Computed values

- the gas-phase dissociation GeCl2I⁺ → GeCl2 + I⁺: ωB97M-V//ωB97X-D3(BJ) (remark: not checked against measurements) E_diss at 0 K 2.82 eV
- clean W(110), reaction Hf(OtBu)4 → C16H35HfO4* + H* (by C-H scission; Hf(OtBu)4 = tetrakis(tert-butoxo)hafnium) at a full inhibitor layer of pyridine (bound by pyridine → C5H4N* + ½ H2; 4.7 per nm²), surface cell area 1.48 nm², p = 10 Pa: transition-state theory on rev-vdW-DF2//r²SCAN+rVV10 (remark: not checked against measurements; assumes that the H is carried off; the inhibitors move aside, over an unknown barrier; with estimated vibrations) log10 of the net rate per site in s⁻¹ at 150 °C, ignoring competing reactions -33.5, log10 of the net rate per site in s⁻¹ at 250 °C, ignoring competing reactions -28.5, log10 of the net rate per site in s⁻¹ at 350 °C, ignoring competing reactions -25.1
- In + Bi system (two neutral atoms in free space), lowest unrestricted SCF solution located: scalar-relativistic MP2 (remark: unlike r2SCAN's) net number of unpaired electrons at 2.2 Å 0.00
- [Fe(NO3)3(H2O)2] in water, pentagonal bipyramidal, sextet, ligand bound by 5 O; ligand, in any protonation state: nitrate: ωB97M-V/SMD//B3LYP-D4 with no outer waters lowest Wiberg bond order from Fe to the ligand's O 0.21, highest Wiberg bond order from Fe to the ligand's O 0.31, smallest WBI between Fe and a coordinated water molecule 0.23, highest WBI among the Fe–H2O bonds 0.25
- Si(100)-(2×1):H with one H on each dimer atom, etch step (*O)(*Si)(*SiH)SiF + HF(g) + H2O(g) → (*O)(*Si)SiF2 + *SiH2 + H2O(g) (HF breaking the Si-Si dimer bond, with H2O as the proton's relay; O inserted in one of its back bonds), cell area 1.18 nm²: RPBE//r²SCAN+rVV10 (remark: not checked against measurements) coadsorption energy of the two molecules before reaction (negative = bound) -0.28 eV, net reaction energy including product desorption, relative to the separated reactants -1.31 eV, reaction energy from the separated reactants to the adsorbed products, before desorption -1.24 eV, desorption energy of the product molecule -0.07 eV
- δ-Ni5Ga3, top-surface normal (101), J in the surface plane, J ⊥ [010], single crystal, p = 0, b > a setting: r²SCAN + a Boltzmann size-effect model (remark: not checked against measurements; its bulk resistivity comes from a calculation that missed its lab check) ρ_film (5 nm, 295 K) 21.7 μΩ cm, ρ_film (10 nm, 295 K) 16.9 μΩ cm, ρ_film (20 nm, 295 K) 14.3 μΩ cm
- surface reaction CCHCHCHCCHCHC_ads → CHCHCHC_ads + CCHCHC_ads over Rh(111): harmonic transition-state theory on RPBE//rev-vdW-DF2 log10 k_f(200 °C) in s⁻¹ 1.1, log10 k_f(300 °C) in s⁻¹ 3.3, log10 k_f(400 °C) in s⁻¹ 4.9, base-10 logarithm of the per-site reverse rate constant in s⁻¹ at 300 °C and unit coverages 4.2
- amorphous SiO2 surface with 4.1 OH nm⁻², etch step (*O)2SiF2 + HF(g) + H2O(g) → (*O)SiF3 + *OH + H2O(g) (HF breaking the Si-O back bond, with H2O as the proton's relay; once the site has reacted with 1 HF), bonded neighbors of one Si in the initial state: F (1.57 Å), F (1.58 Å), O (1.59 Å), O (1.61 Å), lateral cell area 1.45 nm²: ωB97M-V//r²SCAN+rVV10 with a CCSD(T) cluster correction (remark: r2SCAN+rVV10 missed its lab check on barriers; one patch of a glass that a learned potential made; one site of one small amorphous model; the surface is metastable, as it has a lower form) forward activation barrier starting from the adsorbed reactant 0.68 eV, energy of the transition state relative to the isolated reactants -0.60 eV, E_TS − E_products(ads) 0.46 eV, E_a,overall (largest rise from any state to a later one, incl. desorption) 0.73 eV
- bare TiN(100) slab, reaction BuCN → C5H8N* + H* (by C-H scission, on the surface's metal atoms; BuCN = pentanenitrile), supercell area of 1.16 nm²: optB88-vdW//r²SCAN+rVV10 (remark: not checked against measurements) reaction energy with the products still adsorbed, referenced to the separated reactants -0.84 eV
- bare Ru(0001), reaction [C2H3O2]* + TiCl4 → Cl* + [C2H3O2]TiCl3* at a full inhibitor layer of acetic acid (bound by AcOH → C2H3O2* + ½ H2; 7.6 per nm²), 1.57 nm² cell: r²SCAN+rVV10 transition-state Bader charge of the reacting Ru atom 0.09 e, transition-state Bader charge of the reacting O atom -1.19 e, transition-state Bader charge of the reacting Ti atom 2.05 e, transition-state Bader charge of the reacting Cl atom -0.60 e
- gas-phase DEA pathway from IrCl(OH) to the fragment anion OH⁻ and its neutral counterpart IrCl: CCSD(T)//ωB97X-D3(BJ) (remark: not checked against measurements) thermodynamic energy threshold E_thr at 0 K 2.09 eV
- gas-phase dissociative electron attachment e⁻ + YMeCl2 → YCl2 + CH3⁻: CCSD(T)//ωB97X-D3(BJ) (remark: not checked against measurements) thermodynamic energy threshold E_thr at 0 K 2.84 eV
- molybdenum disilicide (MoSi2) (I4/mmm, #139), jump of one host Si atom into a neighboring Si vacancy, jump distance 2.63 Å, fractional displacement (-0.5, -0.5, -0.17): r²SCAN + a wind-force scattering model (remark: this method missed its lab check; the scattering model may not suit this case; may be far off, as the crystal has few carriers; its sign is often wrong in transition metals) electron-wind parameter K = ρZ_wind for I ∥ jump vector, counted negative when the wind drives the atom along the electron flow 43 μΩ cm, electromigration wind coefficient K, ρ × Z*_wind, with j ∥ c (negative = force in the direction of electron flow) 141 μΩ cm, wind-force coefficient K, product of the wind effective valence and the resistivity, with current normal to the c axis (negative = pushed with the electron flow) 9 μΩ cm
- calcium monosilicide (CaSi) (Cmcm, #63), Ca-Si divacancy: RPBE (remark: the same calculation in r2SCAN missed its lab check on diffusion in compounds; uses lower magnetic states in which it wasn't relaxed) effective defect formation energy in the stoichiometric compound at 300 °C 1.88 eV
- the gas-phase dissociation PtMe3 → PtMe2 + CH3: B2GP-PLYP-D3(BJ)//ωB97X-D3(BJ) (remark: not checked against measurements) bond dissociation energy at 0 K 1.20 eV
- gas-phase abstraction Ni(tmeda)Cl2 + H → Ni(tmeda)Cl + HCl, tmeda: tetramethylethylenediamine: ωB97M-V//ωB97X-D3(BJ) Eckart-barrier tunneling enhancement factor at the highest saddle point at 100 °C 1, Eckart-barrier tunneling enhancement factor at the highest saddle point at 200 °C 1, Eckart-barrier tunneling enhancement factor at the highest saddle point at 300 °C 1, Eckart-barrier tunneling enhancement factor at the highest saddle point at 400 °C 1
- amorphous SiO2 (OH/Si = 1/6, modeled as Si36O75H6), one NH3 molecule, lowest-energy solute site in one amorphous cell, centred 1.99 Å from the nearest atom of the solute-free host, minimum solute–host separation r(N–H) = 1.57 Å: r²SCAN+rVV10 (remark: not checked against measurements; the glass is a bond-switching model) E(host + dissolved gas) − E(host) − E(free gas) -0.74 eV, ZPE correction to E_sol 0.11 eV
- thermal atomic layer deposition of NiSi2 from nickelocene and then Si2H6 on the silicon-terminated NiSi2(111) surface, doses: 10 Pa for 2 s then 100 Pa for 10 s, with 5 s purges: a mean-field microkinetic model on rev-vdW-DF2 (worse than guessing on published processes) (remark: this model missed its lab check; growth from the precursor alone may be false; the model has no sink for the precursor's carbon, so any that stays limits growth; self-limited growth) net areal density of Ni atoms added per cycle at 200 °C 4.0 atoms/nm², net areal density of Si atoms added per cycle at 200 °C 8.0 atoms/nm², net areal density of Ni atoms added per cycle at 300 °C 4.0 atoms/nm², net areal density of Si atoms added per cycle at 300 °C 8.0 atoms/nm², net areal density of Ni atoms added per cycle at 400 °C 3.9 atoms/nm², net areal density of Si atoms added per cycle at 400 °C 7.8 atoms/nm²
- an intermediate of the gas-phase oxidative addition RhCl(CO)2 + H2 → RhH2Cl(CO)2, singlet, with both the old and the new bonds: ωB97M-V//ωB97X-D3(BJ) (remark: not checked against measurements) ΔH(298 K) relative to separated reactants -45.0 kJ/mol
- outward diffusion of B at the Cu(111) surface, 2.0 B atoms/nm², from its most stable site up to 2.15 Å deep to that on the surface: BEEF-vdW + harmonic transition-state theory on rescaled rev-vdW-DF2 geometries and vibrations (remark: not checked against measurements) log₁₀ k (T = 200 °C, k in s⁻¹) 3.1, log₁₀ k (T = 300 °C, k in s⁻¹) 4.8, log₁₀ k (T = 400 °C, k in s⁻¹) 6.1
- reaction TaCp(CO)4* + H* → Ta(CO)4* + CpH* on Al-terminated Al3Ta(110): harmonic transition-state theory on RPBE//rev-vdW-DF2 (remark: the surface itself rearranges; only an estimate, as no saddle converged) common logarithm of the rate constant of the forward reaction in s⁻¹ per site, at 200 °C and unit coverages -5.8, common logarithm of the rate constant of the forward reaction in s⁻¹ per site, at 300 °C and unit coverages -2.3, common logarithm of the rate constant of the forward reaction in s⁻¹ per site, at 400 °C and unit coverages 0.1, base-10 logarithm of the per-site reverse rate constant in s⁻¹ at 300 °C and unit coverages -13.1
- gas-phase reaction Ni(Me-amd)2 → Ni(CH3NC(CH3)NCH2) + HMe-amd, HMe-amd: N,N'-dimethylacetamidine, Me-amd: N,N'-dimethylacetamidinate: r²SCAN-D4//PBE0-D3(BJ) (remark: the same calculation in ωB97M-V missed its lab check on main-group barriers; the saddle lies below the separated products; a bond opens before this saddle, over an unknown barrier) ΔH‡(298 K), single step 194.4 kJ/mol
- the reaction 2 TaI5(g) + 11 [Al(CH3)2Cl]2(g) → Ta2Al(s) + 10 Al(CH3)2I(g) + 11 Al(CH3)Cl2(g) + 13 CH3(g): RPBE//rev-vdW-DF2 (remark: this method missed its lab check, putting depositions too far uphill) electronic energy of reaction 29.00 eV, ΔG at 200 °C with each gas at 1 bar 10.45 eV, ΔG at 300 °C with each gas at 1 bar 7.00 eV, ΔG at 400 °C with each gas at 1 bar 3.60 eV
- amorphous oxide with a metal composition of In:Ga:Zn = 3:1:1, Zn atom (bonded to 4 O and 1 H; to 5 O without the defect; 1.87 Å from the defect) at an O vacancy holding two H (charge 0; as two H on metals; the missing O was bonded to 1 In and 3 Zn; nearest metals Zn at 1.9 Å, Zn at 2.1 Å, In at 2.1 Å, Zn at 2.8 Å and Zn at 3.3 Å): HSE06 on r²SCAN geometries (remark: such values missed their lab check; a learned potential made the glass) C_Q (e²qQ/h) of ⁶⁷Zn -22.2 MHz